Substitutional manganese on the zinc site (Mn(Zn)) in wurtzite zinc monoxide (uncharged, 5 unpaired e⁻) was studied in DFT-r2SCAN, where its on-site force constant of Mn (softest direction) equals 10.1 eV/Å², its on-site force constant of Mn (intermediate direction) equals 10.9 eV/Å² and its on-site force constant of Mn (stiffest direction) equals 10.9 eV/Å².
Within DFT-PBEsol, substitutional manganese on the indium site (Mn(In)) in zinc-blende indium monoarsenide in No. 216 (q = -1, spin state 2S = 5) (remark: the host's gap nearly or wholly closes in this functional) is found to have an on-site force constant of Mn (in any direction) of 6.8 eV/Å².